Computed values

According to r2SCAN on r2SCAN+rVV10 geometries, a Si atom (in C4H12NSi; bonded to 2 H and N, and to N of the surface) of the adsorbed product of the step N-H* + SiH2(NEt2)2 → N-SiH2(NEt2)* + HNEt2 on (111) surface of TiN with a full NH overlayer where the next nitrogen layer would lie (1.08 nm⁻² coverage) (remark: an idealized termination; the product may have lower forms) has a Bader charge of Si (ground state) of 2.86 e.

At the r2SCAN on r2SCAN+rVV10 geometries level, a surface Si atom (bonded to H and 2 Si, and to F of the adsorbate; 1.6 Å below the adsorbate-free surface's top heavy atom) beside reacted SF6 (split into F4S (with no bond to the surface) and 2 × F (on Si)) on NH2/H-terminated Si(100)-(2×1) (one of each per dimer, all NH2 on the same side of the dimer row) (0.85 nm⁻² coverage) (remark: other products may be lower) shows a Bader charge of Si (ground state) of 1.36 e and a Bader charge of Si (with the core hole, counting its charge) of 0.52 e.

At the r2SCAN on r2SCAN+rVV10 geometries level, a surface Si atom (bonded to 3 N, and to N of the adsorbate; 0.4 Å above the adsorbate-free surface's top heavy atom; Si-N 1.67 to 1.77 Å, Si-adsorbate N 1.81 Å) beside reacted Hf(NMe2)4 (split into C6H17HfN3 (on N and Si), H (on N) and C2H6N (on Si)) on bare β-Si3N4(10-10) (coverage 0.76 per nm²) (remark: other products may be lower) shows a Bader charge of Si (ground state) of 3.05 e and a Bader charge of Si (with the core hole, counting its charge) of 2.94 e.

At the r2SCAN level, Si substituting for Ni in amorphous Ni60Nb40 (averaged over sites) (remark: a learned potential made the glass) shows a Bader charge of Si of -0.44 e, a Bader volume of Si of 14.4 Å³, a magnetic moment of Si of 0 μB and a distance from Si to its nearest atom of 2.23 Å.

At the r2SCAN on r2SCAN+rVV10 geometries level, a surface Si atom (bonded to Si and 2 Ge, and to Ti of the adsorbate; 0.1 Å above the adsorbate-free surface's top heavy atom) beside the adsorbed product of the step Si-H* + Ti(NMe2)4 → Si-Ti(NMe2)3* + HNMe2 on (2×1)-reconstructed Si0.5Ge0.5(100) with each dimer atom capped by a single H (0.82 nm⁻² coverage) (remark: one random arrangement of the alloy; the product may have lower forms) shows a Bader charge of Si (ground state) of -0.08 e and a Bader charge of Si (with the core hole, counting its charge) of -0.94 e.

According to r2SCAN, the B(C)–F(i) center in 4H-carborundum in P6_3mc, hexagonal (4H polytype, charge +2, on the C site with 4 Si at 1.89 Å, atom: Si with 3 C at 1.82 to 1.83 Å and 1 F at 1.85 Å, 1.9 Å from the defect) has a Bader charge of Si (ground state) of 2.76 e and a change in the Bader charge of Si (from the perfect crystal) of 0.03 e.

At the r2SCAN level, the point defect Si(i) in wolfram in Pm-3n, cubic shows a Bader charge of Si of 0.00 e, a magnetic moment of Si of 0 μB, a relaxation volume of 17.2 Å³ and a shortest Si-W distance of 2.19 Å.

According to r2SCAN, Si on Al's site in AuAl2 in Fm-3m has a Bader charge of Si of 0.47 e, a magnetic moment of Si of 0 μB, a relaxation volume of -2.6 Å³, a shortest Si-Au distance of 2.56 Å and a shortest Si-Al distance of 3.03 Å.

At the r2SCAN level, the F(O)–Si(Zr) center in monoclinic zirconium oxide (charge -1, on the O site with 4 Zr at 2.15 to 2.27 Å, atom: Si with 3 O at 1.74 to 1.79 Å, part of the defect) shows a Bader charge of Si (ground state) of 1.88 e.

According to r2SCAN, Si migration by the interstitial mechanism in Ta4N3 in I4/mmm (vacancy-ordered rock-salt structure) has a Bader charge of Si (at the transition state) of -0.48 e, a magnetic moment of Si (at the transition state) of 0 μB, a relaxation volume (at the transition state) of 20.2 Å³ and a shortest Si-N distance (at the transition state) of 1.77 Å.

At the r2SCAN on r2SCAN+rVV10 geometries level, a surface Si atom (bonded to 3 Co and 3 Si, and to O of the adsorbate; 0.1 Å below the adsorbate-free surface's top heavy atom; one of 3 alike) beside intact adsorbed Ti(OMe)4 on clean CoSi2(111) with the surface stacking sequence Si/Co/Si (0.91 nm⁻² coverage) shows a Bader charge of Si (ground state) of 1.02 e and a Bader charge of Si (with the core hole, counting its charge) of 0.16 e.

According to r2SCAN on r2SCAN+rVV10 geometries, a Si atom (in I3Si; bonded to 3 I, and to O of the surface) of reacted SiI4 (split into I3Si (on Hf and O) and I (on Hf)) on hydroxylated m-HfO2(-111) with terminal and bridging OH coverages of 2.3 and 2.3 nm⁻² (0.76 nm⁻² coverage) (remark: other products may be lower) has a Bader charge of Si (ground state) of 2.36 e, a Bader charge of Si (with the core hole, counting its charge) of 1.22 e and an adsorbate's gain of Bader electrons with the core hole (which overstates the charge transfer) of 0.30.

At the r2SCAN level, an extra Si atom in amorphous Ta40W35Si25 (relaxed from the largest voids, mean over sites) (remark: a learned potential made the glass) shows a Bader charge of Si (at the easiest hop's saddle) of -0.70 e, a Bader volume of Si (at the easiest hop's saddle) of 15.9 Å³, a magnetic moment of Si (at the easiest hop's saddle) of 0 μB and a distance from Si to its nearest atom (at the easiest hop's saddle) of 2.33 Å.

At the r2SCAN level, Si substituting for Ru in amorphous Ru46W28N26 (averaged over sites) (remark: a learned potential made the glass) shows a Bader charge of Si of 0.94 e, a Bader volume of Si of 10.2 Å³, a magnetic moment of Si of 0 μB and a distance from Si to its nearest atom of 1.91 Å.

According to r2SCAN, Si on Ir's site in Ir in Fm-3m (108-site supercell) has a Bader charge of Si of 0.98 e, a shortest Si-Ir distance of 2.70 Å, a displacement of Si off the lattice site of 0.00 Å, a coordination number of Si of 12, a relaxation volume of -1.8 Å³ and an isotropic value of the elastic dipole tensor of -4.3 eV.

At the r2SCAN on r2SCAN+rVV10 geometries level, a Si atom (in Cl2HSi; bonded to H and 2 Cl, and to P of the surface) of reacted SiHCl3 (split into Cl2HSi (on P) and Cl (on In)) on bare (110) face of InP (0.68 nm⁻² coverage) (remark: other products may be lower) shows a Bader charge of Si (ground state) of 2.56 e, a Bader charge of Si (with the core hole, counting its charge) of 1.41 e and an adsorbate's gain of Bader electrons with the core hole (which overstates the charge transfer) of 1.11.

According to r2SCAN on r2SCAN+rVV10 geometries, a Si atom (in C4H13N2Si; bonded to H and 2 N, and to O of the surface) of the adsorbed product of the step O-H* + SiH(NMe2)3 → O-SiH(NMe2)2* + HNMe2 on hydroxylated α-Al2O3(0001), with 5.1 terminal OH and 5.1 bridging OH per nm² (coverage 0.73 per nm²) (remark: the product may have lower forms) has a Bader charge of Si (ground state) of 3.01 e, a Bader charge of Si (with the core hole, counting its charge) of 2.84 e and an adsorbate's gain of Bader electrons with the core hole (which overstates the charge transfer) of 0.25.